DFT results

Formula, Case, Theory, Remark, Result
the reaction Al(C2H5)2(Cp)* → Al(C2H5)(Cp)* + C2H5* on Al-terminated θ-CuAl2(001), -, r2SCAN+rVV10//rev-vdW-DF2, this method puts whole depositions too far uphill; a bond is so stretched that an adsorbate may be little more than its pieces, ΔE of reaction with adsorbates at infinite separation -0.13 eV
clean ruthenium (0001) surface, "reaction [C2H5O]* + RuCp2 → C5H5* + [C2H5O]Ru(C5H5) (RuCp2 = bis(cyclopentadienyl)ruthenium) at a full inhibitor layer of ethanol (bound by EtOH → C2H5O* + ½ H2; 5.7 per nm²), less one molecule per cell,, 1.57 nm² cell", rev-vdW-DF2//r2SCAN+rVV10, not checked against measurements; the separated products may be too high, ΔE_rxn (separated reactants → separated products) 1.37 eV
Si(CH₃)(OH)* → SiCH₃* + OH* on Mo(110), -, r2SCAN+rVV10//rev-vdW-DF2, not checked against measurements, ΔE of reaction with adsorbates at infinite separation -0.80 eV
amorphous SiO₂ surface bearing 4.1 OH groups per nm², "reaction [C4H7O2]* + Hf(NMe2)4 → NMe2* + [C4H7O2]Hf(NMe2)3 (Hf(NMe2)4 = tetrakis(dimethylamido)hafnium) at a full inhibitor layer of butanoic acid (bound by nPrCOOH + OH* → C4H7O2* + H2O; 3.4 per nm²), 1.45 nm² cell", optB88-vdW//r2SCAN+rVV10, not checked against measurements; one patch of a glass that a learned potential made; the separated products may be too high; the slab has a lower form, ΔE_rxn (separated reactants → separated products) -0.15 eV
SiHCl₃* → SiCl₃* + H* on Rh(111), -, r2SCAN+rVV10//rev-vdW-DF2, not checked against measurements; the slab's lower magnetic state isn't used, ΔE of reaction with adsorbates at infinite separation -1.97 eV
CH₃C(C)NCHC* → CH₂C(C)NCHC* + H* on Ni(111), -, rev-vdW-DF2, not checked against measurements, ΔE of reaction with adsorbates at infinite separation 0.56 eV
the reaction cyclo[CCHCHCHCH]* → cyclo[CCCHCHCH]* + H* on Ni/Si-terminated NiSi(111) precovered with 13.0 Si per nm², 1.16 nm² cell, rev-vdW-DF2, not checked against measurements, ΔE of reaction with adsorbates at infinite separation -0.47 eV
Ir(CH₂CHCH₂)* → Ir(CH₂CHCH)* + H* on Ir(111), -, RPBE//rev-vdW-DF2, this method puts whole depositions too far uphill, ΔE of reaction with adsorbates at infinite separation 0.59 eV